{"compound": "Ru-Rh-Co compound RuRh4Co5", "space_group": "No. 123", "method": "DFT (PBEsol)", "remark": "doubtful: it relaxed to a cell whose proportions differ from the given one's by over 8%", "lowest optical phonon at the zone centre (negative if imaginary) [cm⁻¹]": 80.17}
{"compound": "Bi2Se3", "space_group": "P-3m1", "method": "rVV10", "lowest optical phonon at the zone centre (negative if imaginary) [cm⁻¹]": 39.36}
{"compound": "Heusler InCu2Y", "space_group": "No. 225", "method": "r2SCAN meta-GGA", "lowest optical phonon at the zone centre (negative if imaginary) [cm⁻¹]": 103.5}
{"compound": "barium hafnium platinum oxide Ba2HfPtO6", "space_group": "No. 225", "method": "DFT-LDA", "lowest optical phonon at the zone centre (negative if imaginary) [cm⁻¹]": 124.9}
{"compound": "YNaSSe", "space_group": "No. 160", "method": "PBEsol+D3(BJ)+SOC", "lowest optical phonon at the zone centre (negative if imaginary) [cm⁻¹]": 139.4}
{"compound": "In-Ag-Al compound InAg6Al", "space_group": "No. 123", "method": "DFT (PBEsol)", "lowest optical phonon at the zone centre (negative if imaginary) [cm⁻¹]": 65.35, "resistivity from phonons at 300 K (in the basal plane) [μΩ cm]": 5.701, "resistivity from phonons at 300 K (along c) [μΩ cm]": 5.958, "electron-phonon coupling constant λ": 0.326, "electrons' mean free path at 300 K [nm]": 16.67}
{"compound": "zirconium ruthenium silicide ZrRu6Si4", "space_group": "No. 187", "method": "HSE06 hybrid DFT", "lowest optical phonon at the zone centre (negative if imaginary) [cm⁻¹]": 96.43}
{"compound": "La3SnO", "space_group": "Pm-3m", "system": "+1.6% biaxial strain in the (001) plane, other dimensions held", "method": "HSE06 hybrid DFT", "lowest optical phonon at the zone centre (negative if imaginary) [cm⁻¹]": 84.95}
{"compound": "Mo3HfC2N2", "space_group": "No. 164", "method": "DFT (PBEsol)", "lowest optical phonon at the zone centre (negative if imaginary) [cm⁻¹]": 112.1}
{"compound": "GeC", "space_group": "No. 136", "system": "lattice fixed to that of SiC", "method": "HSE06 hybrid DFT", "lowest optical phonon at the zone centre (negative if imaginary) [cm⁻¹]": -49.49}
{"compound": "vanadium palladium nickel germanide VPdNi2Ge2", "space_group": "No. 99", "system": "external pressure of 10 GPa", "method": "DFT (PBEsol)", "lowest optical phonon at the zone centre (negative if imaginary) [cm⁻¹]": 106.5}
{"compound": "AgZnAsO4", "space_group": "I-4", "system": "+1.5% biaxial strain in the (001) plane, other dimensions held", "method": "DFT (PBEsol)", "lowest optical phonon at the zone centre (negative if imaginary) [cm⁻¹]": 42.55, "mean electronic relative permittivity": 3.900, "long-wavelength refractive index (mean over directions)": 1.975, "birefringence (extraordinary less ordinary index)": -0.099}
{"compound": "TaHf3CN3", "space_group": "No. 71", "method": "PET-MAD-S 1.6 (machine-learned potential)", "lowest optical phonon at the zone centre (negative if imaginary) [cm⁻¹]": 93.33}
{"compound": "Sn3Mg3S2Se4", "space_group": "No. 164", "method": "r2SCAN meta-GGA", "lowest optical phonon at the zone centre (negative if imaginary) [cm⁻¹]": 41.89}
{"compound": "In5AlP4Bi2", "space_group": "No. 156", "method": "DFT (PBEsol)", "lowest optical phonon at the zone centre (negative if imaginary) [cm⁻¹]": 13.45}
{"compound": "FePS", "space_group": "No. 14", "method": "DFT (PBEsol)", "lowest optical phonon at the zone centre (negative if imaginary) [cm⁻¹]": 197.6}
{"compound": "L12 Mn3Ge", "system": "(001) in-plane biaxial strain of +2%", "method": "HSE06 hybrid DFT", "remark": "doubtful", "lowest optical phonon at the zone centre (negative if imaginary) [cm⁻¹]": 138.5}
{"compound": "Ta-W-Mo compound TaW5Mo2", "space_group": "No. 139", "method": "HSE06 hybrid DFT", "lowest optical phonon at the zone centre (negative if imaginary) [cm⁻¹]": 131.0}
{"compound": "Sr4Se2BrCl3", "space_group": "No. 8", "method": "DFT (PBEsol)", "lowest optical phonon at the zone centre (negative if imaginary) [cm⁻¹]": 59.08, "mean electronic relative permittivity": 3.776, "long-wavelength refractive index (mean over directions)": 1.943}
{"compound": "ZnSiAs2", "space_group": "No. 160", "system": "(11-20) plane strained biaxially by +2%, remaining dimensions unchanged", "method": "DFT (PBEsol)", "lowest optical phonon at the zone centre (negative if imaginary) [cm⁻¹]": 64.20}
{"compound": "CuAlSn2O6", "space_group": "R3", "method": "HSE06 hybrid DFT", "lowest optical phonon at the zone centre (negative if imaginary) [cm⁻¹]": 96.67}
{"compound": "Cs4SeTe", "space_group": "No. 123", "method": "DFT (PBEsol)", "lowest optical phonon at the zone centre (negative if imaginary) [cm⁻¹]": 37.17, "mean electronic relative permittivity": 3.676, "long-wavelength refractive index (mean over directions)": 1.917}
{"compound": "Y-Pd compound YPd", "space_group": "No. 63", "method": "HSE06 hybrid DFT", "lowest optical phonon at the zone centre (negative if imaginary) [cm⁻¹]": 91.09}
{"compound": "cadmium mercury telluride Cd3HgTe4", "space_group": "No. 160", "method": "DFT-LDA", "lowest optical phonon at the zone centre (negative if imaginary) [cm⁻¹]": 20.41}
{"compound": "potassium copper chloride KCuCl2", "space_group": "No. 166", "method": "DFT (PBEsol)", "lowest optical phonon at the zone centre (negative if imaginary) [cm⁻¹]": 85.26, "mean electronic relative permittivity": 2.319, "long-wavelength refractive index (mean over directions)": 1.523, "birefringence (extraordinary less ordinary index)": 0.146}
{"compound": "mercury nitride HgN2", "space_group": "No. 12", "method": "r2SCAN meta-GGA", "lowest optical phonon at the zone centre (negative if imaginary) [cm⁻¹]": -48.88}
{"compound": "chalcopyrite ZnGeP2", "space_group": "I-42d", "system": "-1.5% biaxial strain in the (001) plane, other dimensions held", "method": "r2SCAN meta-GGA", "lowest optical phonon at the zone centre (negative if imaginary) [cm⁻¹]": 99.53, "mean electronic relative permittivity": 10.44, "long-wavelength refractive index (mean over directions)": 3.232, "expt.": "unstrained ZnGeP2 (chalcopyrite, I-42d): electronic permittivity = 10.07, refractive index = 3.09"}
{"compound": "Y-Pd-Cu compound YPdCu4", "space_group": "No. 160", "method": "HSE06 hybrid DFT", "lowest optical phonon at the zone centre (negative if imaginary) [cm⁻¹]": 77.42}
{"compound": "iron rhodium silicide FeRhSi2", "space_group": "No. 123", "system": "lattice fixed to that of FeCoSi2", "method": "DFT (PBEsol)", "lowest optical phonon at the zone centre (negative if imaginary) [cm⁻¹]": 183.3}
{"compound": "potassium calcium antimonide KCaSb", "space_group": "No. 194", "method": "PET-OMAD-S (machine-learned potential)", "lowest optical phonon at the zone centre (negative if imaginary) [cm⁻¹]": 76.03, "mean lattice thermal conductivity at 300 K [W/(m K)]": 1.765, "lattice thermal conductivity across the c axis at 300 K [W/(m K)]": 1.866, "lattice thermal conductivity along the c axis at 300 K [W/(m K)]": 1.564, "mean lattice thermal conductivity at 300 K with a single isotope of each element [W/(m K)]": 1.775}
{"compound": "Sr2PbO4-type SnCd2O4", "system": "(100) in-plane biaxial strain of +1.2%", "method": "r2SCAN meta-GGA", "lowest optical phonon at the zone centre (negative if imaginary) [cm⁻¹]": 76.39}
{"compound": "Na2CaHfTe4", "space_group": "P2/m", "system": "-0.8% biaxial strain in the (001) plane", "method": "HSE06 hybrid DFT", "lowest optical phonon at the zone centre (negative if imaginary) [cm⁻¹]": 48.33}